{"compound": "2H-aluminum nitride", "system": "C on the N site (C_N), neutral, 1 unpaired electron, averaged over directions", "method": "r2SCAN + T-matrix and Boltzmann transport", "remark": "this method missed its lab check; leaves out scattering by the defect's spin or reorientation", "defect concentration giving ΔκL/κL,0 = −10% at 300 K [cm^-3]": 2e+18, "defect concentration giving ΔκL/κL,0 = −50% at 300 K [cm^-3]": 4.4e+19}
{"compound": "4H-silicon carbide", "space_group": "P6₃mc", "system": "Sn on the C site (Sn_C), 4H polytype, hexagonal (h) C site, charge +1, 1 unpaired electron, no free-carrier scattering, averaged over directions", "method": "PBEsol (partly with r2SCAN force constants) + T-matrix and Boltzmann transport", "remark": "the same calculation in r2SCAN missed its lab check on dopants that give free carriers; the defect's scattering is probably a little low; leaves out scattering by the defect's spin or reorientation; rough, as its electronic state depends on the k-points; sensitive to a small gap between the defect's levels", "defect concentration giving ΔκL/κL,0 = −10% at 300 K [cm^-3]": 1e+18, "defect concentration giving ΔκL/κL,0 = −50% at 300 K [cm^-3]": 2.3e+19}
{"compound": "corundum-type gallium oxide", "system": "In on the Ga site (In_Ga), neutral, averaged over directions", "method": "PBEsol (partly with r2SCAN force constants) + T-matrix and Boltzmann transport", "remark": "the same calculation in r2SCAN missed its lab check", "defect concentration giving ΔκL/κL,0 = −10% at 300 K [cm^-3]": 2.4e+20}
{"compound": "cubic diamond (carbon)", "system": "substitutional Au dopant (Au_C), charge -1, 2 unpaired electrons, no free-carrier scattering", "method": "PBEsol (partly with r2SCAN force constants) + T-matrix and Boltzmann transport", "remark": "the same calculation in r2SCAN missed its lab check on dopants that give free carriers; leaves out scattering by the defect's spin or reorientation; rough, as its spin state depends on the k-points", "defect concentration giving ΔκL/κL,0 = −10% at 300 K [cm^-3]": 3.7e+17, "defect concentration giving ΔκL/κL,0 = −50% at 300 K [cm^-3]": 8.9e+18}